Calculated properties

crystal	symmetry	case	theory	result
V<sub>2</sub>N	No. 162	Pd diffusion via vacancies, replacing vanadium, with a vanadium-site vacancy as its partner	DFT-r2SCAN	Bader charge of Pd (at the transition state) -0.45 e; magnetic moment of Pd (at the transition state) 0.01 μB; relaxation volume (at the transition state) 4.1 Å³; shortest Pd-N distance (at the transition state) 2.03 Å
IrSi	Pnma	Pd migration by the interstitial mechanism, axes b < a < c	DFT-r2SCAN	Bader charge of Pd (in the lowest state) -0.30 e; magnetic moment of Pd (in the lowest state) 0 μB; relaxation volume (in the lowest state) 20.3 Å³; shortest Pd-Si distance (in the lowest state) 2.44 Å; shortest Pd-Ir distance (in the lowest state) 2.78 Å
AlTi<sub>2</sub>C	No. 194	Pd<sub>Al</sub>	DFT-r2SCAN	Bader charge of Pd -1.65 e; magnetic moment of Pd 0.08 μB; relaxation volume -1.2 Å³; shortest Pd-Ti distance 2.88 Å; shortest Pd-Al distance 2.97 Å
NbN	No. 187	Pd diffusion via vacancies, replacing nitrogen, with a nitrogen-site vacancy as its partner	DFT-r2SCAN	Bader charge of Pd (in the lowest state) -0.90 e; magnetic moment of Pd (in the lowest state) 0 μB; relaxation volume (in the lowest state) 13.7 Å³; shortest Pd-Nb distance (in the lowest state) 2.37 Å; shortest Pd-N distance (in the lowest state) 2.66 Å